First-principles data

[PET-OMat-S (machine-learned potential)] B6P2AsSb3 (space group P3m1) (remark: without LO-TO splitting): top optical phonon = 762 cm⁻¹
[HSE06 hybrid DFT] RuB2 (space group Pmmn), +1% biaxial strain in the (100) plane, other dimensions held (remark: without LO-TO splitting): top optical phonon = 837 cm⁻¹
[HSE06 hybrid DFT] Cs2NaZnF6 (cesium sodium zinc fluoride) (space group Fm-3m, No. 225) (remark: without LO-TO splitting): top optical phonon = 395 cm⁻¹
[r2SCAN meta-GGA] NiGe3Se2Te2 (space group Cm, No. 8), lattice fixed to that of SnGe3Se2Te2 (remark: without LO-TO splitting): top optical phonon = 228 cm⁻¹
[r2SCAN meta-GGA] KInCl3 (potassium indium chloride) (space group R3, No. 146), (0001) biaxial strain, ε = -1% (remark: without LO-TO splitting): top optical phonon = 261 cm⁻¹
[GGA-PBEsol] SnGe7Pb4 (space group P3m1) (remark: without LO-TO splitting): top optical phonon = 241 cm⁻¹
[GGA-PBEsol] IrNi (space group Pmmn) (remark: without LO-TO splitting): top optical phonon = 262 cm⁻¹
[PET-OMAD-S (machine-learned potential)] MgGa2PbN4 (space group I-42m) (remark: without LO-TO splitting): top optical phonon = 592 cm⁻¹
[r2SCAN meta-GGA] CsCuCdSe2 (cesium copper cadmium selenide) (space group Cmme, No. 67) (remark: without LO-TO splitting): top optical phonon = 306 cm⁻¹
[HSE06 hybrid DFT] MoRh2Al3 (space group P4/mmm) (remark: without LO-TO splitting): top optical phonon = 423 cm⁻¹
[MACE-MPA-0 (machine-learned potential)] PdAuNiSn2 intermetallic (space group P3m1, No. 156), (10-10) biaxial strain, ε = +0.5% (remark: without LO-TO splitting): top optical phonon = 193 cm⁻¹
[GGA-PBEsol] Ti2CoAl8 intermetallic (space group P4/mmm, No. 123) (remark: without LO-TO splitting): top optical phonon = 392 cm⁻¹
[r2SCAN meta-GGA] MgAg2SnTe4 (magnesium silver tin telluride) (space group P-42m, No. 111) (remark: without LO-TO splitting): top optical phonon = 258 cm⁻¹
[GGA-PBEsol] Cd3Hg2S5 (cadmium mercury sulfide) (space group I-4m2, No. 119) (remark: without LO-TO splitting): top optical phonon = 280 cm⁻¹
[HSE06 hybrid DFT] MgIrAgAl intermetallic (space group F-43m, No. 216) (remark: without LO-TO splitting): top optical phonon = 310 cm⁻¹
[r2SCAN meta-GGA] NaGdSe2 (space group R-3m), -1.6% biaxial strain in the (0001) plane (remark: without LO-TO splitting): top optical phonon = 192 cm⁻¹
[EAM (force field)] FePdPt2 intermetallic (space group P4/mmm, No. 123), [110] axis strained uniaxially by -0.75% (remark: without LO-TO splitting): top optical phonon = 224 cm⁻¹
[GGA-PBEsol] SnGe5 (tin germanide) (space group P3m1, No. 156), at 1.5 GPa (remark: without LO-TO splitting): top optical phonon = 280 cm⁻¹
[MACE-MPA-0 (machine-learned potential)] Zn4HgS2Te3 (space group R3m, No. 160) (remark: without LO-TO splitting): top optical phonon = 286 cm⁻¹
[HSEsol] SrPt5 (space group P6/mmm), +2.4% biaxial strain in the (10-10) plane (remark: without LO-TO splitting): top optical phonon = 220 cm⁻¹
[PET-OMAD-S (machine-learned potential)] BaY3Pd intermetallic (space group Pm-3m, No. 221) (remark: without LO-TO splitting): top optical phonon = 195 cm⁻¹
[GGA-PBEsol] Al5PAsSb3 (space group Imm2, No. 44) (remark: without LO-TO splitting): top optical phonon = 385 cm⁻¹
[r2SCAN meta-GGA] InCdGaF6 (indium cadmium gallium fluoride) (space group P312, No. 149) (remark: without LO-TO splitting): top optical phonon = 504 cm⁻¹
[HSE06 hybrid DFT] Ag2CaGeS4 (space group I222, No. 23), [100] axis strained uniaxially by +1.5% (remark: without LO-TO splitting): top optical phonon = 393 cm⁻¹
[DFT-LDA] TiGaAl intermetallic (space group P-6m2, No. 187) (remark: without LO-TO splitting): top optical phonon = 361 cm⁻¹
[r2SCAN meta-GGA] Sc3InYN5 (space group Imm2) (remark: without LO-TO splitting): top optical phonon = 627 cm⁻¹
[HSE06+D3(BJ)] CdSn3O4 (cadmium tin oxide) (space group Amm2, No. 38), (001) biaxial strain, ε = -1% (remark: without LO-TO splitting): top optical phonon = 577 cm⁻¹
[PET-MAD-S 1.6 (machine-learned potential)] V6SiAs (space group Pm-3, No. 200) (remark: without LO-TO splitting): top optical phonon = 362 cm⁻¹
[SevenNet-0 (machine-learned potential)] Ti5Ga intermetallic (space group Cmmm, No. 65), [001] axis strained uniaxially by +2% (remark: doubtful: it relaxed to a cell whose proportions differ from the given one's by over 8%; without LO-TO splitting): top optical phonon = 177 cm⁻¹
[r2SCAN meta-GGA] PtSrAs2O8 (space group C2/m, No. 12), lattice fixed to that of BaPtAs2O8 (remark: without LO-TO splitting): top optical phonon = 908 cm⁻¹
[r2SCAN meta-GGA] Y2Sc2AlN5 (yttrium scandium aluminum nitride) (space group R3m, No. 160), [1-100] axis strained uniaxially by +1% (remark: without LO-TO splitting): top optical phonon = 663 cm⁻¹
[PET-OMAD-S (machine-learned potential)] GaAlP2 (space group R-3m), +1% biaxial strain in the (0001) plane (remark: without LO-TO splitting): top optical phonon = 444 cm⁻¹